Simulation summary

| Formula | Symmetry | System | Theory | Longest distance from Ti to its first shell of neighbours [Å] | Strain normal to the (100) plane [%] |
|---|---|---|---|---|---|
| Al3IrRu4NbTi | Amm2 | ε_biax = -1.5% in the (100) plane | r2SCAN meta-GGA | 3.201 | 1.327 |